DFT results

Compound	Symmetry	Case	Method	Remark	Result
AgSn	P21/m	-	HSE06	without LO-TO splitting	highest phonon wavenumber at q = 0 (without LO–TO splitting) 142 cm^-1
C2F6O3	P-1	-	PET-OMat-S+D3(BJ) (machine-learned potential)	without LO-TO splitting	highest phonon wavenumber at q = 0 (without LO–TO splitting) 1222 cm^-1
Pb2Cd2S3Se	R-3m	shear strain of +3.6% between the [1-100] and [0001] directions	LDA	-	strain energy per atom 3.698 meV atom⁻¹; stress in shear 1.449 GPa
Sn5GeSi2C2	Cm	-	AM05	-	formation energy from the elements 0.52 eV per atom
HfZrS4	P2/m	ε = -3% along [010], all other strain components zero	rVV10	-	strain energy per atom 9.237 meV atom⁻¹; longitudinal stress in uniaxial tension (+) or compression (−) -4.394 GPa
InFeB2O6	R-3	ε = +2% along [11-20], all other strain components zero	PBEsol+DMFT	not the ground state	largest local d moment surviving at long times in the paramagnet 4.747 μ_B; largest instantaneous d-shell moment m_inst 4.770 μ_B
SiGe	P-4m2	ε = +3% along [100], all other strain components zero	r2SCAN	-	strain energy per atom 9.814 meV atom⁻¹; longitudinal stress in uniaxial tension (+) or compression (−) 4.929 GPa
KTlSe2	I4/mcm	-	MS-B86bl	-	formation energy from the elements -0.65 eV per atom
Ba4LiZn3Ge4	I-42m	-	MS2	doubtful: it includes the strain energy of another functional's geometry	formation energy from the elements -0.51 eV per atom
kotulskite (palladium monotelluride)	P63/mmc	-1.2% uniaxial deformation along [1-100]	PET-OMat-S (machine-learned potential)	-	minimum optical phonon frequency ω_min at the Γ point (imaginary modes negative) 68.72 cm^-1
Ta5Cu	Cmmm	-	HSE06	without LO-TO splitting	highest phonon wavenumber at q = 0 (without LO–TO splitting) 189 cm^-1
Pt2Cu3	R-3m	(0001) plane strained biaxially by +2.4%	LDA	-	computed bandgap 0.00 eV